DFT results

1. unpassivated silicon (100) in the p(2×2) tilted-dimer structure, reacted HfCl4 (split into Cl2Hf (on Si) and 2 × Cl (on Si)), coverage 0.85 × 10¹⁴ cm⁻²: r2SCAN on r2SCAN+rVV10 geometries (remark: other products may be lower) adsorbate-induced vacuum level shift relative to the adsorbate-free surface 0.26 eV
2. hydroxyl-terminated α-Al2O3(0001) at a bridging OH coverage of 15.3 nm⁻², adsorbed product of the step O-H* + SiCl4 → O-SiCl3* + HCl, coverage 0.73 × 10¹⁴ cm⁻²: r2SCAN on r2SCAN+rVV10 geometries (remark: the product may have lower forms) adsorbate-induced vacuum level shift relative to the adsorbate-free surface 0.67 eV
3. amorphous SiO2 surface with Si-CH3 species at an areal density of 4.1 nm⁻², intact adsorbed AlCl3, coverage 0.69 × 10¹⁴ cm⁻²: r2SCAN on r2SCAN+rVV10 geometries (remark: one small patch, and a learned potential made the glass) adsorbate-induced vacuum level shift relative to the adsorbate-free surface 1.05 eV
4. a-Si3N4 with 4.3 NH2/nm² and 4.3 NH/nm², intact adsorbed SiF4, coverage 0.86 × 10¹⁴ cm⁻²: r2SCAN on r2SCAN+rVV10 geometries (remark: one small patch, and a learned potential made the glass; the surface is metastable, as it has a lower form; at best metastable, as a reacted form is lower) adsorbate-induced vacuum level shift relative to the adsorbate-free surface 0.97 eV
5. amorphous HfO2 bearing 6.7 OH groups per square nanometer, intact adsorbed Sn(NMe2)4, coverage 0.84 × 10¹⁴ cm⁻²: r2SCAN on r2SCAN+rVV10 geometries (remark: one small patch, and a learned potential made the glass; at best metastable, as a reacted form is lower; a bond of the surface opens) adsorbate-induced vacuum level shift relative to the adsorbate-free surface -0.23 eV
6. bare Ge(100), with buckled dimers (p(2×2)), intact adsorbed SiMe3(NMe2), coverage 0.78 per nm²: r2SCAN on r2SCAN+rVV10 geometries adsorbate-induced vacuum level shift relative to the adsorbate-free surface -1.10 eV
7. bare monoclinic-phase ZrO2 (-111) substrate, reacted F2 (split into 2 × F (on Zr)), coverage 0.75 × 10¹⁴ cm⁻²: r2SCAN on r2SCAN+rVV10 geometries (remark: other products may be lower) adsorbate-induced vacuum level shift relative to the adsorbate-free surface 0.03 eV
8. clean GaN(10-10) surface, intact adsorbed acetic acid, coverage 1.01 × 10¹⁴ cm⁻²: r2SCAN on r2SCAN+rVV10 geometries (remark: at best metastable, as a reacted form is lower) adsorbate-induced vacuum level shift relative to the adsorbate-free surface 0.59 eV
9. clean amorphous InGaZnO4 surface, reacted AlMe2Cl (split into CH3AlCl (on O) and CH3 (on O)), coverage 0.86 × 10¹⁴ cm⁻²: r2SCAN on r2SCAN+rVV10 geometries (remark: one small patch, and a learned potential made the glass; other products may be lower) adsorbate-induced vacuum level shift relative to the adsorbate-free surface -0.79 eV
10. bare GaAs(110), reacted InMe3 (split into C2H6In (on As) and CH3 (on Ga)), coverage 0.74 per nm²: r2SCAN on r2SCAN+rVV10 geometries (remark: other products may be lower) adsorbate-induced vacuum level shift relative to the adsorbate-free surface -0.44 eV